First-principles data

Tetrakis(tert-butoxo)hafnium adsorbed on F/NH-terminated amorphous Si3N4 (4.3 F nm⁻², 4.3 NH nm⁻²) (A = 1.16 nm² per cell) was studied in r²SCAN+rVV10 (remark: crowded by its periodic images; one patch of a glass that a learned potential made; the slab has a lower form), where its shortest O–H distance between the molecule and the surface (O in the molecule, H in the surface) equals 2.09 angstrom and its sum of the Bader net atomic charges over the adsorbed molecule equals 0.05 e.
Within r²SCAN+rVV10, tricarbonyl(trimethylenemethane)ruthenium adsorbed on a full inhibitor layer of (tert-butyl)(dimethylamino)dimethylsilane (bound by SiMe2(tBu)(NMe2) + H* → SiC6H15* + C2H7N; 0.7 per nm²) on methylated amorphous SiO2 with 2.8 × 10¹⁴ Si-CH3/cm² and 1.4 × 10¹⁴ OH/cm² (SiOCH model) (A = 1.45 nm² per cell) (remark: one patch of a glass that a learned potential made; the slab may have a lower form) is found to have a shortest O–H distance between the molecule and the surface (O in the molecule, H in the surface) of 2.60 angstrom, a z(Ru, precursor) − z(top heavy atom, undisturbed layer) of -0.8 angstrom and a sum of the Bader net atomic charges over the adsorbed molecule of 0.00 e.
Within r²SCAN+rVV10, tricarbonyl(trimethylenemethane)ruthenium adsorbed on a full inhibitor layer of 3-hexyne (bound by hexyne → C6H10*; 0.6 per nm²) on amorphous-like RuO2 layer on Ru(0001) with 3.8 surface OH per nm² (modelling Ru's native oxide) (A = 1.57 nm² per cell) (remark: one patch of a glass that a learned potential made) is found to have a shortest O–H distance between the molecule and the surface (O in the molecule, H in the surface) of 2.08 angstrom, a z(Ru, precursor) − z(top heavy atom, undisturbed layer) of -0.2 angstrom and a sum of the Bader net atomic charges over the adsorbed molecule of 0.02 e.
MoO2Cl2 adsorbed on a full inhibitor layer of (dimethylamino)dimethyl(3,3,3-trifluoropropyl)silane (bound by SiMe2(C2H4CF3)(NMe2) + H* → SiC5H10F3* + C2H7N; 1.8 per nm²) on a-Al2O3 slab with 7.2 surface OH per nm² (A = 1.11 nm² per cell) was studied in r²SCAN+rVV10 (remark: one patch of a glass that a learned potential made; the slab has a lower form), where its shortest O–H distance between the molecule and the surface (O in the molecule, H in the surface) equals 1.97 angstrom, its z(Mo, precursor) − z(top heavy atom, undisturbed layer) equals 0.7 angstrom and its sum of the Bader net atomic charges over the adsorbed molecule equals 0.00 e.